Calculated properties

hole in MgO under strains of +0.5% and +0.5% / PBEsol with a tuned U / polaron binding energy: 0.299 eV / hopping barrier height: 0.390 eV / optical depth of the trap: 1.90 eV